According to hybrid DFT (HSE06), a Zn dopant on an Al site in rhombohedral LaAlO₃ (space group R-3c) (global-minimum configuration found for each charge state) (remark: rough, as the host's stress is far from linear; the supercell may bias an open shell's anisotropy; not checked against measurements) has a slope of the formation energy with tensile biaxial strain in the (001) plane (charge 0) of -227 meV/%, a slope of the formation energy with tensile strain under uniaxial stress along [100] (charge 0, minimum over orientations) of -63 meV/% and a slope of the formation energy with tensile strain under uniaxial stress along [100] (charge 0, maximum over orientations) of -30 meV/%. At the rev-vdW-DF2//r2SCAN+rVV10 level, the removal of one surface atom as CCl4(g) on hexagonal 4H-SiC(11-20), initially bare, with Cl adsorbed at 14.9 per nm² (1.07 nm² surface cell) (remark: not checked against measurements; a rebuilt layer, which a real surface needn't reach; an upper bound) shows a removal energy (at the easiest site found, with any ligands taken from the surface) of 6.30 eV. According to DFT (r2SCAN), interstitial I in Mo (space group Im-3m) (preferred site, I adjacent to 9 Mo, host Mo shifted off lattice positions, I from HI with H₂ evolution) (remark: not checked against measurements; the small cell strains the interstitial, raising its energy) has a solution energy (without zero-point energy) of 11.09 eV and a solution energy (with zero-point energy) of 11.12 eV. According to DFT-PBEsol, Zr diffusion along the coincidence interface of Cu(111) with N-terminated WC-type TaN(0001) (lattices matched 4:3 by surface cells, in-plane rotation 30°, TaN lattice strained to fit by -0.6% and -0.6%) (remark: the same calculation in r2SCAN missed its lab check; an idealized interface) has an energy of the substitutional Zr above the most stable state of Zr there of 0.00 eV and an energy of the pair of substitutional Zr and a vacancy on Cu sites above the most stable state of Zr there of 0.03 eV. At the r2SCAN-D4//ωB97X-D3(BJ) level, the gas-phase ion-pair formation e⁻ + AsH(OiPr)2 → AsH(OiPr)⁻ + OiPr⁺ (rearranged) + e⁻ (remark: not checked against measurements) shows a thermochemical threshold energy at 0 K of 7.66 eV. At the HSE06 band edges on the r2SCAN+rVV10 line-up level, a short-circuited TiN(111)/Hf₀.₅Zr₀.₅O₂(001)/TiN(111) capacitor with a polar Pca2_1 film and Ti-terminated electrodes (8 cation planes thick, ordered alloy, rock-salt TiN strained to fit the film, abrupt single-domain model, polarization counted from cubic fluorite, with La in place of all the outermost cations and 1/2 O removed for each outermost cation at its top interface, polarized away from the top interface) (remark: this method missed its lab check; the film became distorted at an interface) shows an electron barrier (interface that the polarization points away from) of 2.21 eV, an electron barrier (interface that the polarization points toward) of 0.77 eV, a hole barrier (interface that the polarization points away from) of 3.54 eV and a hole barrier (interface that the polarization points toward) of 4.98 eV. At the HISS level, an Au dopant on a Mg site in magnesium oxide MgO (space group Fm-3m) (M_tot = 1 μ_B at q = 0, M_tot = 0 μ_B at q = -1) (remark: such barriers missed their lab check, and real ones can be far lower) shows a classical capture barrier from the configuration-coordinate curves (electron capture at charge 0) of 0.71 eV, a Marcus capture barrier (electron capture at charge 0) of 0.80 eV and a Marcus capture barrier (hole capture at charge -1) of 1.13 eV. At the DFT (r2SCAN) level, a Ga atom (bonded to 4 O; 3.65 Å from the defect) at an O vacancy (charge +2; the missing O was bonded to 1 In, 1 Ga and 1 Zn; nearest metals Zn at 2.5 Å, In at 2.8 Å, Ga at 2.9 Å, Ga at 3.2 Å and Zn at 3.3 Å) in amorphous InGaZnO_x (In/Ga/Zn molar ratio 1/2/1) (remark: such values missed their lab check; a learned potential made the glass; the sign means little, as η is near 1) shows a quadrupole coupling C_Q of ⁷¹Ga of 25.2 MHz and a field-gradient asymmetry η of 0.92. According to DFT (r2SCAN), an O atom (bonded to 2 In, 1 Ga and 1 Zn; 2.96 Å from the defect) at an O vacancy with one H 2.9 Å away (charge -1; as H on metal; the missing O was bonded to 3 In and 1 Zn; the metals nearest to the vacant site are In at 1.9 Å, In at 2.1 Å, Zn at 2.2 Å, In at 2.2 Å and In at 3.6 Å) in amorphous In-Ga-Zn oxide (In:Ga:Zn = 4:1:1) (remark: not checked against measurements; a learned potential made the glass; it may ionize in a larger cell; metals trap two of the electrons, and in HSE06 such forms are almost never as stable as charge +1; without the cell's charged background, about 0.2 eV higher per unit of positive charge; with the core hole its sign may differ) has an initial-state O 1s binding-energy shift (relative to its element's mean in the defect-free film) of -0.04 eV and an initial-state O 1s binding-energy shift (relative to the same atom without the defect) of -0.18 eV. According to r2SCAN on r2SCAN+rVV10 geometries, an F atom (bonded to Al of the surface) of reacted SF4 (split into F3S (on O) and F (on Al)) on bare (0001) surface of α-Al₂O₃ (0.73 nm⁻² coverage) (remark: other products may be lower) has a Bader charge of F (ground state) of -0.83 e, a Bader charge of F (with the core hole, counting its charge) of -0.01 e and an adsorbate's gain of Bader electrons with the core hole (which overstates the charge transfer) of 0.18. According to r2SCAN+rVV10, the polar Pca2₁ phase of ZrO₂ with 6.25 cat.% Ca and 6.25 cat.% Mo (σ = 0, single SQS configuration, Zr₂₈Ca₂Mo₂O₆₄) has a mean Born effective charge of Ca of 2.58 e, a mean Born effective charge of Zr of 5.41 e, a mean Born effective charge of Mo of 6.41 e and a mean Born effective charge of O of -2.65 e. According to DFT (r2SCAN), a free-standing (10-10) nanofilm (thickness 0.44 nm) of tantalum nitride Ta₂N (space group P-3m1) (5 atomic layers, symmetric Ta termination, as-cut d12 = 0.89 Å to the subsurface Ta layer) has a relaxed interlayer spacing (layers 1 and 2 from the top) of 0.588 Å, a relaxed interlayer spacing (layers 2 and 3 from the top) of 0.953 Å and a relaxed interlayer spacing (layers 3 and 4 from the top) of 0.953 Å. At the PBE0-D3(BJ) on r2SCAN+rVV10 geometries level, the reaction In-O + NH3 → In-NH2 + H-O of one molecule with one In-O bond in amorphous In2O3 (at one 2.16 Å bond picked as typical, with the attacked In bonded to 6 O, and the leaving O to 4 In at angles of 100°, 110° and 127° to the bond) (remark: barely checked against measurements; a learned potential made the glass; other bonds change too; probably about 0.2 eV too low, to judge by coupled cluster on molecules; the search is unsure in glasses with a metal; includes the molecule's move from another atom, where it may react more easily) shows an activation barrier (from the molecule's lowest state beside the bond) of 0.41 eV. According to DFT (r2SCAN), CdTe (F-43m) with N on 6.25% of the Te sites (9.0×10²⁰ cm⁻³) (periodic array of neutral dopants, at the undoped r2SCAN+rVV10 lattice, no spin-orbit coupling) (remark: not checked against measurements) has a band velocity relative to the undoped band's (corrected for the array's band folding, at the Fermi surface) of 0.91, a spectral weight kept by the unfolded band (at the Fermi surface) of 90 %, a share of the band on N (at the Fermi surface) of 3.1 % and a share of the band on the replaced atom before doping (at the Fermi surface) of 5.2 %. At the PBEsol on r2SCAN+rVV10 geometries level, perovskite SrTiO3 with 4 Ba for Sr in 8 formula units (one quasi-random cell, (111) film clamped to the lattice of SrRuO3, space group Cc, pseudocubic axes a ≤ b ≤ c) (remark: not checked against measurements; for one orientation of the dopants) shows a mean Born effective charge of Sr along a of 2.59 e, a mean Born effective charge of Sr along b of 2.59 e, a mean Born effective charge of Sr along c of 2.58 e, a mean Born effective charge of Ba along a of 2.77 e, a mean Born effective charge of Ba along b of 2.77 e and a mean Born effective charge of Ba along c of 2.79 e. At the hybrid DFT (HSE06) level, interstitial Ni neighboring a Zn substitutional in c-Si (charge 0, spin 1, about C3v symmetry, nucleus: Si with 4 Si at 2.35 to 2.37 Å, 4.3 Å from the atom with the most spin, mean of 6 alike) (remark: the ground state is unsure; the isotropic part lacks core polarization) shows a principal ²⁹Si hyperfine value (smallest in size) of -3.46 MHz, a principal ²⁹Si hyperfine value (middle in size) of -3.84 MHz and a principal ²⁹Si hyperfine value (largest in size) of -7.06 MHz. According to PBEsol ΔSCF on r2SCAN+rVV10 geometries, a surface Si atom (bonded to 2 Si and 4 Ti, and to P of the adsorbate; 0.1 Å below the adsorbate-free surface's top heavy atom; one of 2 alike) beside reacted PCl3 (split into P (on Si and Ti) and 3 × Cl (on Ti)) on bare C54-TiSi2(001) (coverage 0.64 per nm²) (remark: its lab check passed, but had no case like this; the thin slab distorts; the surface is metastable, as it has a lower form; other products may be lower) has a core-level Si 2p3/2 binding energy (from the Fermi level, calibrated to one measured line) of 99.51 eV and a core-level Si 2p3/2 binding-energy shift (relative to the substrate's own line) of 0.35 eV. According to RPBE//rev-vdW-DF2, the elementary step CH₃CCHC(CH₃)O* → CH₃C(O)CHCCH₂* + H* at the Al/Ru-terminated (110) surface of RuAl has an activation barrier from the adsorbed reactant of 0.30 eV. At the DFT (r2SCAN) level, a Zn atom (bonded to 4 O; to 5 O without the defect; 3.16 Å from the defect) at an O vacancy holding one H (charge -1; as H on metal; the missing O was bonded to 4 In; nearest metals In at 2.0 Å, In at 2.2 Å, In at 2.3 Å, In at 2.4 Å and Zn at 3.3 Å) in non-crystalline In-Zn oxide of metal composition In:Zn = 5:1 (remark: such values missed their lab check; a learned potential made the glass; it may ionize in a larger cell; metals trap two of the electrons, and in HSE06 such forms are almost never as stable as charge +1) shows a quadrupole coupling C_Q of ⁶⁷Zn of 42.3 MHz and a field-gradient asymmetry η of 0.56. According to HISS, interstitial H neighboring a vacancy on the Ga sublattice in beta-Ga₂O₃ (space group C2/m) (Ga site with 4 O ligands, mean bond length 1.84 Å, net spin moment 1 μB when the charge is -1 and 0 μB when it is -2, metastable geometry at charge -1) (remark: the host also self-traps holes; such barriers missed their lab check, and real ones can be far lower) has a Marcus capture barrier (hole capture at charge -2) of 0.08 eV. At the r2SCAN on r2SCAN+rVV10 geometries level, the adsorbed product of the step O-Zr(NMe2)3* + H2O → O-Zr(NMe2)2(OH)* + HNMe2 (earlier: Zr(NMe2)4 binds at O-H and loses NMe2 as HNMe2) on amorphous Ta2O5 with 4.7 OH per nm² (coverage 0.79 per nm²) (remark: one small patch, and a learned potential made the glass; the surface is metastable, as it has a lower form; one NMe2 had taken a further hydrogen beforehand, which the equation doesn't show; the product may have lower forms) shows a shift of the vacuum level by the adsorbate (relative to the adsorbate-free surface) of -0.25 eV. According to DFT (r2SCAN), interstitial H in amorphous In-Ge oxide (In:Ge = 5:1) (mean over samples, Fermi level at the conduction band minimum, against ½H2) (remark: a learned potential made the glass; not checked against measurements) has a formation energy at the most stable site (charge +1) of -1.55 eV and a formation energy at the most stable site (charge -1, counting only the hydride at -1) of 1.20 eV. According to HSE06 on r2SCAN geometries, an O atom (neighbours Ga at 1.87 Å (which has 4 O), Zn at 2.00 Å (4 O), Zn at 2.07 Å (4 O), Zn at 2.15 Å (4 O); 3.15 Å from the defect) at an O vacancy (charge +2; the missing O was bonded to 1 In, 1 Ga and 2 Zn; nearest metals Zn at 2.6 Å, In at 2.6 Å, Ga at 2.7 Å, Zn at 2.8 Å and Ga at 3.2 Å) in amorphous InGaZnO_x (In/Ga/Zn molar ratio 1/1/4) (remark: such values missed their lab check; a learned potential made the glass) has a quadrupole coupling C_Q of ¹⁷O of -2.77 MHz and a field-gradient asymmetry η of 0.42. At the DD-PBE0 on r2SCAN geometries level, an extra Li atom in amorphous HfAl2O5 (charge +1, Fermi level at mid-gap, mean over cells' lowest sites) (remark: not checked against measurements; a learned potential made the glass; the glass settled further in some cells) shows a solution energy (against a free Li atom) of -4.21 eV. At the HSE06-D3(BJ)//r2SCAN+rVV10 level, the etch step *HfF5 + HF(g) → *HfF5-F + H (on 1 O) (HF splitting its H-F bond) on amorphous HfO₂ with 6.7 F/nm² (at a site where one Hf atom starts bonded to F at 1.89, F at 2.06, F at 2.09, F at 2.15, F at 2.16, O at 1.96 Å, 1.19 nm² cell) (remark: not checked against measurements; one patch of a glass that a learned potential made; one site of one small amorphous model; the surface is metastable, as it has a lower form) shows an adsorption energy before reaction (negative if bound) of -0.42 eV and a reaction energy (from the separated reactants to the product) of -0.41 eV. At the LAK on r2SCAN geometries level, an O atom (bonded to 1 In, 2 Ga and 1 Zn; 3.74 Å from the defect) at an O vacancy holding one H (charge -1; as H on metal; the missing O was bonded to 1 In, 1 Ga and 1 Zn; nearest metals Zn at 2.2 Å, Ga at 2.2 Å, In at 2.5 Å, Ga at 2.8 Å and Zn at 3.1 Å) in amorphous InGaZnO_x (In/Ga/Zn molar ratio 1/4/1) (remark: such values missed their lab check; a learned potential made the glass; it may ionize in a larger cell; metals trap two of the electrons, and in HSE06 such forms are almost never as stable as charge +1) shows a quadrupole coupling C_Q of ¹⁷O of 3.03 MHz. According to ωB97M-V/SMD//B3LYP-D4, aqueous Si-O scission with OH⁻ as the etching species (Si(OH)F₂-OSiH₃ cluster for SiO₂) (no extra explicit H2O, [etchant] = 1 M, associative mechanism) (remark: this method missed its lab check; with so few waters the barrier may be far off) has a gas-phase electronic part of the Gibbs energy barrier at 25 °C of 46.0 kJ/mol, a continuum solvation part of the Gibbs energy barrier at 25 °C of 19.7 kJ/mol, a zero-point part of the Gibbs energy barrier at 25 °C of -2.9 kJ/mol, a thermal enthalpy part of the Gibbs energy barrier at 25 °C of -4.3 kJ/mol and an entropic (-TΔS) part of the Gibbs energy barrier at 25 °C of 11.8 kJ/mol. At the LAK ΔSCF on r2SCAN geometries level, a Zn atom (with a share of the trapped electrons; neighbours O at 1.95, 2.00 and 2.24 Å; nearest metal In at 2.56 Å; 4.37 Å from the defect) at interstitial H (charge -1; as a hydroxyl; nearest metals Zn at 2.4 Å, Zn at 2.5 Å, In at 2.7 Å, In at 2.9 Å and In at 3.0 Å) in amorphous InGaZnO_x (In/Ga/Zn molar ratio 2/1/2) (remark: not checked against measurements; a learned potential made the glass; it may ionize in a larger cell; metals trap two of the electrons, and in HSE06 such forms are almost never as stable as charge +1; includes a lasting rearrangement of the glass; without the cell's charged background, about 0.2 eV higher per unit of positive charge) shows a core-level Zn 2p binding-energy shift (relative to its element's mean in the defect-free film) of -0.12 eV. According to ωB97M-V//ωB97X-D3(BJ), gaseous Co(acac)(C2H4)⁺ (quartet, cation of: (acetylacetonato)(ethylene)cobalt) has an electronic energy of the doublet relative to the quartet of 0.49 eV. At the ωB97M-V/SMD//B3LYP-D4 level, Ga–P oxidation by H₂O₂(aq) in GaP modeled as the Ga(OH)₂(H₂O)-PH₂ cluster (microsolvated by 3 additional H2O, c(etchant) = 1 mol/L, oxidation in multiple steps) (remark: this method missed its lab check; includes the metal's uptake of water; the metal may hold too few waters) shows an electronic energy of the first transition state relative to the separated reactants (Ga-O forms and 2 H transfers) of -11.8 kJ/mol, an electronic energy of the first intermediate relative to the separated reactants (with the bond whole and a new group other than water on the metal) of -65.5 kJ/mol, an electronic energy of the second transition state relative to the separated reactants (H transfer) of 20.9 kJ/mol and an electronic energy of the second intermediate relative to the separated reactants (with the bond whole and a new group other than water on the metal) of -40.2 kJ/mol. According to PW6B95-D3(BJ)//ωB97X-D3(BJ), the HfF₄·(CH₃)₂NNH₂ adduct preceding gas-phase protolysis to Hf(CH₃N(CH₃)NH)F₃ and HF (singlet state) (remark: not checked against measurements) has an enthalpy at 298 K relative to the separated reactants of -113.2 kJ/mol. According to DFT (r2SCAN), a Zn atom (bonded to 4 O; 3.27 Å from the defect) at an O vacancy (charge 0; the missing O was bonded to 4 Zn; nearest metals Zn at 1.7 Å, Zn at 1.8 Å, Zn at 1.9 Å, Zn at 2.1 Å and Zn at 3.2 Å) in non-crystalline In-Zn oxide of metal composition In:Zn = 1:5 (remark: such values missed their lab check; a learned potential made the glass; it may ionize in a larger cell) has a quadrupole coupling C_Q of ⁶⁷Zn of 29.7 MHz and a field-gradient asymmetry η of 0.58.